DFT results

orthorhombic Al1 Sc14 Zr1 (Amm2) was studied in r2SCAN, where its quadrupole coupling size (Al) equals 8.63 MHz and its highest NQR line (Al) equals 2.55 MHz.

hexagonal C15 Fe5 La12 (P6̄2m) was studied in r2SCAN, where its electrons per atom (filled shells, C 2p) equals 3.1 and its band centre from the Fermi level (filled shells, C 2p) equals -3.41 eV.

Within r2SCAN, tetragonal Ba2 N2 Zn1 (I4/mmm) is found to have a gap slope with pressure of -35.8 meV/GPa, a calculated gap slope with log volume of 2.04 eV, a calculated least direct gap slope with log volume of 3.44 eV and a hydrostatic bulk modulus of 57.0 GPa.

Within HSE06, tetragonal Ca1 Co1 F4 (I4₁/a) is found to have a sizes of the largest moments within atomic spheres (Co) of 2.61 μB.

Sc2GeSe (Pmmn) was studied in r2SCAN, where its reflectance (450 nm) equals 42 %, its reflectance (550 nm) equals 41 %, its reflectance (633 nm) equals 42 % and its reflectance (650 nm) equals 43 %.

Ag2ZrCl6 (R-3) was studied in r²SCAN+SOC, where its valence spin splitting equals 0.00 meV, its valence spin splitting coefficient α equals 0.00 eV Å, its conduction spin splitting equals 0.00 meV and its conduction spin splitting coefficient α equals 0.00 eV Å.

Within r²SCAN+rVV10, the 119Sn Mössbauer resonance in monoclinic Ba1 Bi2 Sn6 (C2/m) is found to have a mean isomer shift against CaSnO3 or SnO2 of 2.50 mm/s.

Within r2SCAN, DyCuSb2 (P4/nmm) is found to have a permittivity at 633 nm (ε1) of 5.1 and a permittivity at 633 nm (ε2) of 17.

monoclinic Li2 O4 Sn1 Zn1 (Pc) was studied in r2SCAN, where its mean Bader basin volume (Li) equals 3.0 Å³, its mean Bader basin volume (Zn) equals 10.8 Å³, its mean Bader basin volume (Sn) equals 13.0 Å³ and its mean Bader basin volume (O) equals 16.1 Å³.

NiPt2Cu5 (Pbam) was studied in r2SCAN, where its site moments (Ni) equals 0.65 μB and its site moments (Pt) equals 0.06 μB.

Within r2SCAN, MgZn2S3 (Imm2) is found to have an energy above hull of 21 meV/atom, a cohesive energy of 3.45 eV/atom and a density of 3.38 g/cm³.

tetragonal Cu1 Ga3 Pd4 Sr2 (P4̄m2) was studied in r2SCAN, where its permittivity at 633 nm (ε1) equals -9.4 and its permittivity at 633 nm (ε2) equals 11.